Simulation summary

| crystal | space group | theory | bandwidth of hyperbolic dispersion [eV] | mean ε2 over 800–2500 nm (interband only, no Drude term) |
|---|---|---|---|---|
| Pt2InGe | Pmmn | r²SCAN | 0.29 | 25 |
| Y4RuAu | C2/c | r²SCAN | 0.00 | 36 |
| Ca3Ni2Sn3 | C2/m | r²SCAN | 0.00 | 32 |
| Pd4Cu | I4/mmm | r²SCAN | 0.00 | 43 |